First-principles data

Ba3Li (Fm-3m) by PET-OMAD-S (machine-learned potential) (remark: doubtful: the cell and its end members may not have kept one structure) → ΔH_mix from the Im-3m end members Ba and Li 101.9 meV atom⁻¹